Simulation summary

compound, case, method, remark, O 1s BE shift from the substrate line (initial-state part only) [eV]
a-SiO₂ (4.1 Si-CH₃/nm²), "surface O atom (bonded to Si, and to O of the adsorbate; 1.5 Å below the adsorbate-free surface's top heavy atom) beside adsorbed atomic O, areal coverage of 0.69 per square nanometer", r2SCAN ΔSCF on r2SCAN+rVV10 geometries, "its lab check passed, but had no case like this; one small patch, and a learned potential made the glass; at best metastable, as a reacted form is lower; a bond of the surface opens", 1.16